| crystal | symmetry | system | functional | remark | result |
|---|---|---|---|---|---|
| alpha-quartz SiO2 | No. 154 | As_Si-P_Si complex, charge +1, spin 1/2, about C1 symmetry, nucleus: O with 1 Si at 1.65 Å and 1 As at 1.72 Å, 1.72 Å from the atom with the most spin | PBEsol on HSE06 geometries | this charge is never the stable one | ¹⁷O isotropic hyperfine coupling constant -50.9 MHz; uniaxial hyperfine constant b of the oxygen-17 nucleus (A∥ = a + 2b) -9.42 MHz; ¹⁷O quadrupole coupling constant -7.78 MHz; integrated spin magnetization in the atom's Voronoi volume 0.053 electrons |
| monoclinic HfO2 | No. 14 | C_O, charge +3, spin 1/2, on the O site with 3 Hf at a mean 2.08 Å, about C1 symmetry, nucleus: O with 1 C at 1.40 Å and 3 Hf at 2.19 to 2.60 Å, 1.4 Å from the atom with the most spin | r2SCAN on HSE06 geometries | in a test radical the isotropic part was over 25% off the all-electron value | ¹⁷O isotropic hyperfine coupling constant -19.4 MHz; uniaxial hyperfine constant b of the oxygen-17 nucleus (A∥ = a + 2b) -14.7 MHz |
| alpha-Al2O3 | - | V_O, charge +1, spin 1/2, about C2 symmetry, nucleus: O with 4 Al at 1.86 to 2.00 Å, 1.93 Å from the atom with the most spin, mean of 2 alike | PBEsol on HSE06 geometries | - | ¹⁷O isotropic hyperfine coupling constant -13.7 MHz; uniaxial hyperfine constant b of the oxygen-17 nucleus (A∥ = a + 2b) -3.86 MHz; ¹⁷O quadrupole coupling constant 1.78 MHz; integrated spin magnetization in the atom's Voronoi volume 0.033 electrons |
| InGaZnO4 | No. 10 | N_O-Zn_Ga complex, Ga and Zn ordered in rows, charge +1, spin 1/2, on the O site with 2 Ga and 2 Zn at a mean 1.99 Å, about Cs symmetry, nucleus: O with 1 N at 1.35 Å and 1 In at 2.14 Å, 1.35 Å from the atom with the most spin | r2SCAN on HSE06 geometries | this charge is never the stable one; in a test radical the isotropic part was over 25% off the all-electron value | ¹⁷O isotropic hyperfine coupling constant -48.1 MHz; uniaxial hyperfine constant b of the oxygen-17 nucleus (A∥ = a + 2b) -55.3 MHz |
| rutile TiO2 | No. 136 | V_Ti, charge -3, spin 1/2, about C1 symmetry, nucleus: O with 3 Ti at 1.93 to 2.01 Å, 2.66 Å from the atom with the most spin | PBEsol on HSE06 geometries | this charge is never the stable one | ¹⁷O isotropic hyperfine coupling constant -4.27 MHz; uniaxial hyperfine constant b of the oxygen-17 nucleus (A∥ = a + 2b) -6.28 MHz; integrated spin magnetization in the atom's Voronoi volume 0.038 electrons |
| beta-Ga2O3 | No. 12 | Fe_Ga, charge 0, spin 5/2, on the Ga site with 6 O at a mean 2.00 Å, about Cs symmetry, nucleus: O with 3 Ga at 1.86 to 2.07 Å and 1 Fe at 2.05 Å, 2.05 Å from the atom with the most spin | PBEsol on HSE06 geometries | - | ¹⁷O isotropic hyperfine coupling constant -9.99 MHz; uniaxial hyperfine constant b of the oxygen-17 nucleus (A∥ = a + 2b) -2.99 MHz; ¹⁷O quadrupole coupling constant -2.67 MHz; integrated spin magnetization in the atom's Voronoi volume 0.104 electrons |
| bixbyite In2O3 | No. 206 | Mg_In-V_In complex, charge -1, spin 1/2, on the In site with 6 O at a mean 2.18 Å and the In site with 6 O at a mean 2.19 Å, about C1 symmetry, nucleus: O with 1 Mg at 2.15 Å and 3 In at 2.17 to 2.20 Å, 2.78 Å from the atom with the most spin | hybrid DFT (HSE06) | - | ¹⁷O isotropic hyperfine coupling constant -4.99 MHz; uniaxial hyperfine constant b of the oxygen-17 nucleus (A∥ = a + 2b) -3.05 MHz; ¹⁷O quadrupole coupling constant 1.85 MHz; electric field gradient asymmetry parameter 0.14; integrated spin magnetization in the atom's Voronoi volume 0.016 electrons; l = 0 projected spin population in the atom's PAW sphere 0.001 electrons |
| wurtzite ZnO | P63mc | N on O's site next to a vacancy of O, charge 0, spin 1/2, about Cs symmetry, nucleus: O with 4 Zn at 1.94 to 1.99 Å, 1.94 Å from the atom with the most spin, mean of 2 alike, the higher in isotropic coupling's size of 2 such | r2SCAN on HSE06 geometries | this charge is never the stable one; in a test radical the isotropic part was over 25% off the all-electron value | ¹⁷O isotropic hyperfine coupling constant -17.3 MHz; uniaxial hyperfine constant b of the oxygen-17 nucleus (A∥ = a + 2b) -4.07 MHz |